First-principles data

Sn₅MgTe₆ (C2/m), (010) surface, 19.8 Å slab | rSCAN | CBM depth below vacuum: 4.23 eV
ScNbN2 (P63/mmc), (11-20) surface, 6.1 Å film | mBEEF | electron work function: 3.27 eV
SnGa₂AuSr (Imm2) | GGA-PBEsol | average DOS within approximately ±0.2 eV of the Fermi level: 0.309 states/eV per atom
SnInAg₃AuNi₆ (P3m1) | GGA-PBEsol | C33: 223.9 GPa | C44: 37.03 GPa | maximum zone-centre vibrational frequency of the computational cell: 302.0 cm-1 | formation energy referenced to the P3m1 phases of Ni₆AuAg₃In₂ and Ni₆AuAg₃Sn₂: -0.858 meV atom⁻¹ | ν (Hill average): 0.347 | longitudinal sound velocity vl (polycrystalline): 4.396 km s⁻¹
AmO2 (Fm-3m) | HSE12s | maximum spin magnetic moment on a single atom: 5.004 Bohr magnetons
ScZr2Zn5 (I4/mmm), (100) surface, 8.9 Å film | r²SCAN | electron work function: 3.98 eV
Ir₂RuW₃ (P4/mmm), (101) surface, 10.7 Å slab | r2SCAN+SOC | electron work function: 4.61 eV
aluminum sulfide (Cmc2₁) | HSE06+D3(BJ) | volume per atom: 18.7 Å³ per atom
Zn₂Mg₇Ca₃ (C2/m), V_Mg⁰ (6-fold site), supercell of 36 atoms | r²SCAN | average DOS within approximately ±0.4 eV of the Fermi level: 0.564 states/eV per atom
CoRhSrSi₂ (I4̄m2), (100) surface, 6.0 Å slab | r²SCAN (remark: doubtful) | electron work function: 3.65 eV
Li4IrO4 (I4/m), (110) surface, 10.1 Å film | HSE (remark: not the ground state) | average nearest-neighbor distance: 1.903 angstrom | film thickness measured between the outermost atomic centers: 9.000 angstrom | minimum nearest-neighbour distance: 1.887 angstrom
Cu₃Pt₂ (P4₂/m), V_Pt⁰, supercell of 40 atoms | r²SCAN | average DOS within approximately ±0.4 eV of the Fermi level: 0.583 states/eV per atom